Computed values

DFT (PBEsol) gives Pd₂CuSn₄ intermetallic (R3̄m, No. 166) (shear strain of +1.8% between the [0001] and [11̄00] directions) a lowest optical phonon at the zone centre (negative if imaginary) of 51.95 cm⁻¹.
hybrid DFT (HSE06) predicts that titanium palladium platinum germanide (Ti₄PdPt₃Ge₄) (P4̄3m, No. 215) has a lowest optical phonon at the zone centre (negative if imaginary) of 110.8 cm⁻¹.
hybrid DFT (HSE06) gives CoPt₂ intermetallic (Immm, No. 71) (remark: doubtful: the run may have ended in a false, metastable or unconverged electronic or spin state) a lowest optical phonon at the zone centre (negative if imaginary) of 93.30 cm⁻¹.
SevenNet-l3i5 (machine-learned potential) predicts that PtRhAl₂ intermetallic (I4̄m2, No. 119) has a lowest optical phonon at the zone centre (negative if imaginary) of 91.55 cm⁻¹.
DFT (PBEsol) gives sodium bismuth tungsten oxide (NaBiW₂O₈) (I4̄, No. 82) a lowest optical phonon at the zone centre (negative if imaginary) of 62.30 cm⁻¹.
DFT (PBEsol) predicts that CaGe4O9 (C2) (+0.5% biaxial strain in the (010) plane) has a lowest optical phonon at the zone centre (negative if imaginary) of 91.17 cm⁻¹, a mean electronic relative permittivity of 3.600 and a long-wavelength refractive index (mean over directions) of 1.897.
DFT (r2SCAN) gives double perovskite Ba₂ScTaO₆ (Fm3̄m, No. 225) a lowest optical phonon at the zone centre (negative if imaginary) of 112.5 cm⁻¹, a mean lattice thermal conductivity at 300 K of 7.556 W/(m K) and a mean lattice thermal conductivity at 300 K with a single isotope of each element of 7.586 W/(m K).
r2SCAN+rVV10 gives Ge₂Y₂S₅ (P3̄m1, No. 164) a lowest optical phonon at the zone centre (negative if imaginary) of -97.30 cm⁻¹.
DFT (PBEsol) predicts that SnGeS₄ (I4̄, No. 82) (biaxially strained by +1.5% in the (100) plane) has a lowest optical phonon at the zone centre (negative if imaginary) of 71.04 cm⁻¹.
BEEF-vdW predicts that Cd4S2SeTe (P3m1) has a lowest optical phonon at the zone centre (negative if imaginary) of 24.65 cm⁻¹.
DFT (r2SCAN) predicts that Mo₂Cr₃Fe intermetallic (R3̄m, No. 166) (+3% strain applied along the [112̄0] axis) has a lowest optical phonon at the zone centre (negative if imaginary) of 115.4 cm⁻¹.
PET-MAD-S 1.6+D3(BJ) (machine-learned potential) predicts that AlAsSiSe (P3m1, No. 156) has a lowest optical phonon at the zone centre (negative if imaginary) of 71.07 cm⁻¹.
DFT (PBEsol) predicts that cobalt zinc germanide (Co₂Zn₂Ge) (P3̄m1, No. 164) has a lowest optical phonon at the zone centre (negative if imaginary) of 119.1 cm⁻¹.
hybrid DFT (HSE06) gives strontium nitride (Sr₃N₂) (P3̄m1, No. 164) a lowest optical phonon at the zone centre (negative if imaginary) of 65.00 cm⁻¹.
hybrid DFT (HSE06) gives cubic perovskite BaMoO3 (Pm-3m) (-1% uniaxial strain along [001]) a lowest optical phonon at the zone centre (negative if imaginary) of 142.9 cm⁻¹.
DFT (PBEsol) predicts that sodium strontium iridium hydride (NaSrIrH₆) (P3m1, No. 156) has a lowest optical phonon at the zone centre (negative if imaginary) of 90.91 cm⁻¹, a mean electronic relative permittivity of 4.286, a long-wavelength refractive index (mean over directions) of 2.070 and a birefringence (extraordinary less ordinary index) of -0.136.
DFT-LDA gives SnSi₄C (Imm2, No. 44) (external pressure of 8 GPa) a lowest optical phonon at the zone centre (negative if imaginary) of 82.94 cm⁻¹.
Stillinger-Weber (force field) predicts that Cd6S4SeTe (P3m1) has a lowest optical phonon at the zone centre (negative if imaginary) of 36.64 cm⁻¹.
hybrid DFT (HSE06) predicts that BaLi₂AgZn intermetallic (I4mm, No. 107) has a lowest optical phonon at the zone centre (negative if imaginary) of 73.08 cm⁻¹.
DFT (PBEsol) predicts that Ag₃PdNi intermetallic (P2/m, No. 10) (external pressure of 16 GPa) has a lowest optical phonon at the zone centre (negative if imaginary) of 63.77 cm⁻¹.
DFT (r2SCAN) predicts that K₆Cu₂IBr₃ (C2, No. 5) has a lowest optical phonon at the zone centre (negative if imaginary) of 44.17 cm⁻¹.
DFT (PBEsol) gives Ta4Au (I4/m) (-1% biaxial strain in the (110) plane) a lowest optical phonon at the zone centre (negative if imaginary) of 101.8 cm⁻¹.
HSE06+D3(BJ) gives 1T-TiS₂ (ε = +2% along [112̄0], all other strain components zero) a lowest optical phonon at the zone centre (negative if imaginary) of 146.5 cm⁻¹.
DFT (r2SCAN) gives Pd2PtSn (P4/mmm) a lowest optical phonon at the zone centre (negative if imaginary) of 94.34 cm⁻¹.
DFT (r2SCAN) gives calcium silver phosphide (CaAg₄P₂) (Cmmm, No. 65) (external pressure of 2.5 GPa) a lowest optical phonon at the zone centre (negative if imaginary) of 75.42 cm⁻¹.
PET-OMat-S (machine-learned potential) predicts that SnSi₈C (R3m, No. 160) has a lowest optical phonon at the zone centre (negative if imaginary) of 37.43 cm⁻¹.
DFT (r2SCAN) predicts that zirconium nitride (Zr₂N) (P3̄m1, No. 164) has a lowest optical phonon at the zone centre (negative if imaginary) of 146.2 cm⁻¹.
hybrid DFT (HSE06) predicts that zirconium molybdenum nitride (ZrMoN) (P4/nmm, No. 129) (external pressure of 4 GPa) has a lowest optical phonon at the zone centre (negative if imaginary) of 143.5 cm⁻¹.
DFT (PBEsol) predicts that ruthenium phosphide (RuP₄) (P2₁/c, No. 14) (cell parameters taken from CdP₄) has a lowest optical phonon at the zone centre (negative if imaginary) of -129.9 cm⁻¹.
DFT (PBEsol) predicts that PbGe₃Si₈ (P3m1, No. 156) (remark: metallic, and in good metals electrons carry most of the heat; the lattice part leaves out scattering by electrons, so may be too high) has a lowest optical phonon at the zone centre (negative if imaginary) of 35.01 cm⁻¹ and a mean lattice thermal conductivity at 300 K with a single isotope of each element of 17.79 W/(m K).
DFT (PBEsol) predicts that Cs₂AgInCl₆ double perovskite (Fm3̄m, No. 225) has a lowest optical phonon at the zone centre (negative if imaginary) of 35.83 cm⁻¹.
DFT (r2SCAN) predicts that MoSi2-type Au₂Al (biaxially strained by +3% in the (110) plane) has a lowest optical phonon at the zone centre (negative if imaginary) of 54.67 cm⁻¹.